When a N atom occupying an O lattice site complexed with a Cu interstitial (N_O–Cu_i) in sapphire (Al2O3) (charge +2, spin 1, about C1 symmetry, nucleus: O with 4 Al at 1.86 to 1.99 Å, 4.59 Å from the atom with the most spin) is calculated with hybrid DFT (HSE06), the ¹⁷O HFC principal value A_ii (lowest in magnitude) is -2.33 MHz, the ¹⁷O A-tensor eigenvalue of intermediate magnitude is -2.33 MHz, the largest-magnitude principal value of the ¹⁷O hyperfine tensor is -8.56 MHz and the core-polarisation term of the isotropic ¹⁷O HFCC is 1.56 MHz.

We ran hybrid DFT (HSE06) on Be on Hf's site in monoclinic HfO2 (P21/c) (charge -1, spin 1/2, about C1 symmetry, nucleus: O with 3 Hf at 2.11 to 2.24 Å and 1 O at 2.19 Å, with the most spin) (remark: this charge is never the stable one) and found that its ¹⁷O HFC principal value A_ii (lowest in magnitude) is 65.4 MHz, its ¹⁷O A-tensor eigenvalue of intermediate magnitude is 65.7 MHz, its largest-magnitude principal value of the ¹⁷O hyperfine tensor is -247 MHz and its core-polarisation term of the isotropic ¹⁷O HFCC is 89.5 MHz.

When a Ge atom occupying a Zr lattice site complexed with an O-site vacancy (Ge_Zr–V_O) in monoclinic ZrO2 (P21/c, #14) (charge +1, spin 1/2, on the O site with 3 Zr at a mean 2.09 Å, about C1 symmetry, nucleus: O with 1 Ge at 1.96 Å and 2 Zr at 2.09 to 2.11 Å, 1.96 Å from the atom with the most spin) is calculated with hybrid DFT (HSE06) (remark: this charge is never the stable one), the ¹⁷O HFC principal value A_ii (lowest in magnitude) is -40.6 MHz, the ¹⁷O A-tensor eigenvalue of intermediate magnitude is -40.7 MHz, the largest-magnitude principal value of the ¹⁷O hyperfine tensor is -93.3 MHz and the core-polarisation term of the isotropic ¹⁷O HFCC is 14.2 MHz.